{"formula": "trigonal BaV2CoO8(11-20) slab", "sg": "P-3, #147", "case": "film thickness 7.7 Å", "xc": "HISS", "maximum atom-resolved spin moment [μB]": 1.758}
{"formula": "triclinic MnTiVSe4", "sg": "P1, #1", "xc": "LDA", "maximum atom-resolved spin moment [μB]": 4.175}
{"formula": "monoclinic VPt3S4Se4", "sg": "Pm, #6", "case": "freestanding sheet, N = 2 layers", "xc": "HSE06+D3", "maximum atom-resolved spin moment [μB]": 1.281}
{"formula": "cubic Mo4GaSe8", "sg": "F-43m, #216", "xc": "HSE06", "maximum atom-resolved spin moment [μB]": 0.249}
{"formula": "hexagonal perovskite RbCoCl3(11-20) slab", "sg": "P63/mmc, #194", "case": "film thickness 10.4 Å", "xc": "HISS", "maximum atom-resolved spin moment [μB]": 2.747}
{"formula": "orthorhombic MnZn2N3", "sg": "Cmc21, #36", "xc": "HSE06", "remark": "not the ground state", "maximum atom-resolved spin moment [μB]": 1.944}
{"formula": "UPtSn", "sg": "P-62m", "case": "(10-10) surface, 6.3 Å film", "xc": "PBEsol+D3(BJ)-ATM", "remark": "doubtful: the result may have an error that comes from the set-up or the analysis", "maximum atom-resolved spin moment [μB]": 2.337}
{"formula": "ZrNb2MoS8", "sg": "P3m1", "xc": "HISS", "maximum atom-resolved spin moment [μB]": 0.652}
{"formula": "cubic Nb16FeCo15Si16", "sg": "I-43m, #217", "xc": "PBEsol", "remark": "doubtful", "maximum atom-resolved spin moment [μB]": 0.047}
{"formula": "Cs6Fe2O5", "sg": "Cm", "xc": "r²SCAN", "maximum atom-resolved spin moment [μB]": 3.150}
{"formula": "rhombohedral LiNi2IO6", "sg": "R3, #146", "xc": "PBEsol+SOC", "maximum atom-resolved spin moment [μB]": 1.414, "magnitude of the largest atomic orbital magnetic moment [μB]": 0.134}
{"formula": "cubic Mn2Rh6B", "sg": "Fm-3m, #225", "case": "neutral B_i, periodic cell with 36 atoms", "xc": "PBEsol", "remark": "doubtful: the result may have an error that comes from the set-up or the analysis", "maximum atom-resolved spin moment [μB]": 3.535}